Simulation summary

crystal, symmetry, system, functional, remark, result
TiNF3* → TiF3* + N* on TiN(100) (N/Ti-terminated), -, -, optB88-vdW//rev-vdW-DF2, the same calculation in rev-vdW-DF2 missed its lab check; the saddle has no imaginary mode on a rigid slab; the top lies below the separated reactants or products, activation barrier from the adsorbed reactant 2.69 eV
non-crystalline Ga-Zn oxide of metal composition Ga:Zn = 5:1, -, "H atom (neighbours Zn at 1.86 Å (which has 4 O), Ga at 1.94 Å (4 O), Ga at 2.19 Å (4 O); nearest O at 2.13 and 2.16 Å) with the most spin in its sphere at interstitial H (charge 0; as H on metal; nearest metals Zn at 1.9 Å, Ga at 1.9 Å, Ga at 2.2 Å, Ga at 2.9 Å and Zn at 2.9 Å)", r2SCAN, a learned potential made the glass; this form is never the stable one in HSE06, isotropic ¹H hyperfine coupling 1068 MHz; principal ¹H hyperfine value (smallest in size) 1062 MHz; principal ¹H hyperfine value (middle in size) 1066 MHz; principal ¹H hyperfine value (largest in size) 1075 MHz
gas-phase reaction HfCp2Cl2 + Si(O)(OSiH3)2 → Hf(OSi(OSiH3)2(cyclo[CHCHCHCHCH]))CpCl2, -, "second reactant: a molecular model of a silanone, which is an Si=O; surface modeled: silica", PBE0-D3(BJ)//ωB97X-D3(BJ), not checked against measurements, reaction enthalpy at 298 K -248.8 kJ/mol
diamond cubic Si, -, "point defect Ta(Si), charge -1, spin 1, about Td symmetry, nucleus: Si with 4 Si at 2.36 Å, 6.67 Å from the atom with the most spin, mean of 12 alike", HSE06, the isotropic part lacks core polarization, isotropic ²⁹Si hyperfine coupling a -1.27 MHz; axial ²⁹Si hyperfine coupling b (A∥ = a + 2b) -0.05 MHz
AlH2(N(CH3)2) on IrAl(110) terminated by both Al and Ir, -, -, detailed balance with unit sticking on rev-vdW-DF2, this method missed its lab check on binding energies; a bond is so stretched that an adsorbate may be little more than its pieces, log10 of the desorption rate constant in s⁻¹ (200 °C) -21.4; log10 of the desorption rate constant in s⁻¹ (300 °C) -14.8; log10 of the desorption rate constant in s⁻¹ (400 °C) -10.2
dissociative electron capture by gaseous SiH(CF3) to give Si(CF3)⁻ and atomic hydrogen, -, -, B2GP-PLYP-D3(BJ)//ωB97X-D3(BJ), not checked against measurements, thermochemical threshold energy at 0 K 1.35 eV
bare Cu(111), -, "I atom (bonded to 3 Cu of the surface; one of 4 alike) of reacted GeI4 (split into GeI (on Cu) and 3 × I (on Cu)), coverage 1.14 per nm²", r2SCAN ΔSCF on r2SCAN+rVV10 geometries, not checked against measurements; other products may be lower, "core-level I 3d5/2 binding-energy shift (relative to I bonded to Ge in gaseous GeI4, after adding the adsorbate-free surface's work function) -2.24 eV; initial-state part of the I 3d5/2 shift (relative to I bonded to Ge in gaseous GeI4, after adding the adsorbate-free surface's work function) 0.15 eV; final-state (screening) part of the I 3d5/2 shift (relative to I bonded to Ge in gaseous GeI4, after adding the adsorbate-free surface's work function) -2.39 eV"
the gas-phase ion-pair formation e⁻ + Ta(NtBu)(NH2) → Ta(NtBu)⁺ + NH2⁻ + e⁻, -, -, ωB97M-V//ωB97X-D3(BJ), not checked against measurements; a ground state's spin is unsure; spin-contaminated, thermochemical threshold energy at 0 K 10.29 eV
gas-phase reaction SiH2I2 → SiI2 + H2, -, -, r2SCAN-D4//PBE0-D3(BJ), -, reaction enthalpy at 298 K 140.7 kJ/mol
a-SiO2 with a surface OH coverage of 4.1 per nm², -, "HfCl4 adsorbed on a full inhibitor layer of 2,2,6,6-tetramethyl-3,5-heptanedione (enol) (bound by Hthd + OH* → C11H19O2* + H2O; 1.4 per nm²), 1.45 nm² periodic slab model", HSE06-D3(BJ)//r2SCAN+rVV10, not checked against measurements; one patch of a glass that a learned potential made; the reference layer relaxed to a lower form; the slab has a lower form, molecular adsorption energy (negative if bound) -1.08 eV
amorphous Al2O3 on amorphous InGa3Zn2O8, -, mean line of the regular O atoms inside the amorphous InGa3Zn2O8 in a stack, PBEsol ΔSCF on HSE06 geometries, one small model of the interface, "core-level O 1s binding energy (from the valence band maximum of amorphous InGa3Zn2O8, calibrated to one measured line) 529.22 eV"
a Ga vacancy with added 2 H near the interface of amorphous SiO2 on amorphous InGaZnO4 (model 2), -, 2.4 Å into the amorphous InGaZnO4 from interface 1, r2SCAN, one site in one model; includes a wider rearrangement of the stack; not checked against measurements, binding energy (positive if bound) relative to 2 free H atoms (Fermi level at the VBM of amorphous InGaZnO4) 8.77 eV; binding energy (positive if bound) relative to 2 free H atoms (Fermi level at mid-gap of amorphous InGaZnO4) 8.66 eV
LaF3 in its bulk form, P-3c1, etch reaction LaF3(s) + THF(g) → LaF3(THF)(g), r2SCAN+rVV10, -, overall reaction energy per atom removed 3.55 eV
substitutional H_O in the O-enriched (+5.6 O/nm²) Mo(110)/m-HfO2(010)/Mo(110) junction, -, "N = 9.4×10¹³ cm⁻², 1.8 Å from the electrode's outermost plane at interface 1, site with 2 Hf and 1 Mo bonds", LAK, one site in one model; only its sign was checked against measurements, shift of the electron barrier (positive if the effective work function rises) -0.09 eV
4H-SiC, P63mc, "V(C)–V(Si), 4H polytype, charge -1, spin 1/2, on the quasi-cubic site of C and the quasi-cubic site of Si, about Cs symmetry, nucleus: Si with 4 C at 1.80 to 1.92 Å, 4.84 Å from the atom with the most spin, mean of 2 alike", HSE06, the isotropic part lacks core polarization, principal ²⁹Si hyperfine value (smallest in size) 2.37 MHz; principal ²⁹Si hyperfine value (middle in size) 4.27 MHz; principal ²⁹Si hyperfine value (largest in size) 4.41 MHz
neutral S atom interacting with a neutral Co atom in vacuum, -, "lowest-energy state found, with respect to the isolated atoms", scalar-relativistic r2SCAN, not checked against measurements; r2SCAN's free Co atom has a configuration that isn't the lowest in CCSD(T), interaction energy (0.8 Å apart) 153.3 eV; interaction energy (0.9 Å apart) 88.71 eV; interaction energy (1 Å apart) 53.09 eV; interaction energy (1.1 Å apart) 32.23 eV; interaction energy (1.2 Å apart) 19.32 eV; interaction energy (1.3 Å apart) 10.82 eV
"layered hexagonal GaN, held flat, with Hf substituted on 12.5% of cation sites and 4.17% of cation sites left vacant for charge compensation", -, "relaxed lattice parameters and positions (zero stress), one Ga40Hf6N48 SQS, no configurational averaging", r2SCAN, not checked against measurements, energy relative to the wurtzite phase 312.0 meV per formula unit
non-crystalline In-Zn oxide of metal composition In:Zn = 1:2, -, "O atom (bonded to 3 In and 1 Zn; 3.09 Å from the defect) at an O vacancy holding one H (charge -1; as H on metal; the missing O was bonded to 2 In and 2 Zn; nearest metals Zn at 1.9 Å, Zn at 2.0 Å, In at 2.2 Å, In at 2.4 Å and Zn at 3.3 Å)", LAK on r2SCAN geometries, "such values missed their lab check; a learned potential made the glass; it may ionize in a larger cell; metals trap two of the electrons, and in HSE06 such forms are almost never as stable as charge +1; the sign means little, as η is near 1", quadrupole coupling C_Q of ¹⁷O -1.75 MHz
amorphous In-Ga-Zn oxide (In:Ga:Zn = 5:1:6), -, "O atom (of a hydroxyl; neighbours In at 2.15 Å (which has 5 O), In at 2.20 Å (6 O), Zn at 2.27 Å (5 O); H at 0.973 Å; 0.97 Å from the defect) at interstitial H (charge +1; as a hydroxyl; nearest metals Zn at 2.3 Å, In at 2.4 Å, In at 2.5 Å, Zn at 2.6 Å and In at 3.0 Å)", r2SCAN with a full core hole, such values missed their lab check; a learned potential made the glass, shift of the onset of the O K-edge absorption (relative to the same atom without the defect) 2.12 eV; shift of the centroid of the O K-edge absorption (relative to the same atom without the defect) 0.83 eV
melt-quenched amorphous InGaZnO4 (quench rate 3 K/ps), -, "O atom (bonded to 3 In and 1 Zn; 3.68 Å from the defect) at interstitial H (charge -1; as a hydroxyl; nearest metals Ga at 2.3 Å, Zn at 2.5 Å, Zn at 2.6 Å, In at 3.0 Å and Zn at 3.1 Å)", r2SCAN, "such values missed their lab check; a learned potential made the glass; it may ionize in a larger cell; metals trap two of the electrons, and in HSE06 such forms are almost never as stable as charge +1", quadrupole coupling C_Q of ¹⁷O -2.03 MHz; field-gradient asymmetry η 0.82
beta-Si3N4, -, "Hf(Si)–Mg(Si), charge -1, C1 but nearly Cs symmetry, atom: the defect's Mg, with 4 N as neighbours", r2SCAN, -, "single-atom (Einstein) wavenumber (stiffest axis, with all other atoms held) 545 cm-1; single-atom (Einstein) wavenumber (middle axis, with all other atoms held) 476 cm-1; single-atom (Einstein) wavenumber (softest axis, with all other atoms held) 347 cm-1"
gaseous WI6, -, name: tungsten hexaiodide, B2GP-PLYP-D3(BJ)//ωB97X-D3(BJ), not checked against measurements; spin-contaminated; the neutral has a lower form, vertical ionization energy 8.39 eV
rhombohedral ScIr3Si7 (scandium iridium silicide), R-3c, relaxed using the r2SCAN functional, HSE06 + Boltzmann transport with a constant relaxation time, "the same calculation in r2SCAN missed its lab check on Hall coefficients for a constant mean free path; its Fermi surface is small, so slight doping could change this greatly; the mean Hall coefficient's sign depends on the scattering that is assumed", ordinary weak-field Hall coefficient at 295 K (negative if electron-like) (field along a) 2450 ×10⁻¹⁰ m³/C; ordinary weak-field Hall coefficient at 295 K (negative if electron-like) (field along c) 880 ×10⁻¹⁰ m³/C; ordinary weak-field Hall coefficient at 295 K (negative if electron-like) (averaged over directions) 1930 ×10⁻¹⁰ m³/C
Al(CH3)2 adsorbed on the Mo(111) surface, -, -, optB88-vdW//rev-vdW-DF2, the same calculation in rev-vdW-DF2 missed its lab check, "formation energy (against Al(s), CH4(g) and H2(g)) -1.09 eV"
the gas-phase dissociative electron attachment e⁻ + GaMe(NH2)2 → GaMe(NH2) + NH2⁻, -, -, ωB97M-V//ωB97X-D3(BJ), not checked against measurements, thermochemical threshold energy at 0 K 3.21 eV
"freestanding ZrO2 membrane with (101) faces and 8 cation layers, derived from the polar oIII polymorph (Pca2_1)", -, "polar c axis, +3% in-plane biaxial strain, unpassivated", HSE06 on r2SCAN+rVV10 geometries, this method missed its lab check; it may have no barrier to the lower form; only metastable; the k-mesh can miss a band edge, "ionisation energy (from the bulk band edge, polarization's positive face) 6.49 eV; ionisation energy (from the bulk band edge, polarization's negative face) 7.46 eV"
clean (110) surface of tungsten, -, "reaction SiH3(NSi2H6) → SiH2(NSi2H6)* + H* at a full inhibitor layer of (dimethylamino)trimethylsilane (bound by SiMe3(NMe2) → SiC5H14N* + ½ H2; 2.0 per nm²), cell footprint 1.48 nm², gas pressure set to 10 Pa", transition-state theory on optB88-vdW//r2SCAN+rVV10, "not checked against measurements; assumes that the H is carried off; the inhibitors move aside, over an unknown barrier; with estimated vibrations", "log10 of the net rate per site in s⁻¹, ignoring competing reactions (150 °C) 4.4; log10 of the net rate per site in s⁻¹, ignoring competing reactions (250 °C) 4.3; log10 of the net rate per site in s⁻¹, ignoring competing reactions (350 °C) 4.3"
a 5-layer stack of MoS2 in AbA CaC BcB CbC BaB stacking, -, "sites lettered from the bottom, anions in capitals", LDA, not checked against measurements, mean electrostatic potential at layer 2's atoms minus layer 1's (from the bottom) 96.1 mV; mean electrostatic potential at layer 3's atoms minus layer 2's (from the bottom) 80.6 mV; mean electrostatic potential at layer 4's atoms minus layer 3's (from the bottom) 0.0 mV; mean electrostatic potential at layer 5's atoms minus layer 4's (from the bottom) -93.8 mV
monoclinic Ga2O3, -, "point defect Fe(Ga), charge 0, spin 5/2, on the Ga site with 6 O at a mean 2.00 Å, about Cs symmetry, nucleus: O with 3 Ga at 1.86 to 2.07 Å and 1 Fe at 2.05 Å, 2.05 Å from the atom with the most spin", PBEsol on HSE06 geometries, -, isotropic ¹⁷O hyperfine coupling a -9.99 MHz; axial ¹⁷O hyperfine coupling b (A∥ = a + 2b) -2.99 MHz; quadrupole coupling eQVzz/h of ¹⁷O -2.67 MHz; net spin on the atom (in its Voronoi cell) 0.104 electrons
gas-phase dissociation ZnMe2(PMe3)⁺ → ZnMe(PMe3) + CH3⁺, -, -, ωB97M-V//ωB97X-D3(BJ), not checked against measurements, dissociation energy at 0 K 5.67 eV
Hf0.75Zr0.25O2 in the monoclinic P21/c phase, -, "relaxed lattice parameters and positions (zero stress), one Hf24Zr8O64 SQS, no configurational averaging", LDA, not checked against measurements, energy relative to the polar Pca21 phase -46.8 meV per formula unit
gaseous WCl5(OH), -, name: pentachloro(hydroxo)tungsten, PBE0-D3(BJ)//ωB97X-D3(BJ), not checked against measurements, vertical ionization energy 10.73 eV; adiabatic ionization energy 9.79 eV; vertical electron affinity 3.58 eV; adiabatic electron affinity 3.82 eV; anion vertical detachment energy 4.02 eV